* Nb diffusion along the coincidence interface of Ru(0001) with Ti-terminated TiN(111), 16:13 surface unit cells, twist angle 13.9°, in-plane strain in TiN of 0.3% and 0.3%: DFT-r2SCAN (remark: this method missed its lab check; an idealized interface) activation energy for migration of the Nb–vacancy pair on Ru sites along [2-1-10] 2.58 eV, activation energy for migration of the Nb–vacancy pair on Ru sites along [01-10] 2.58 eV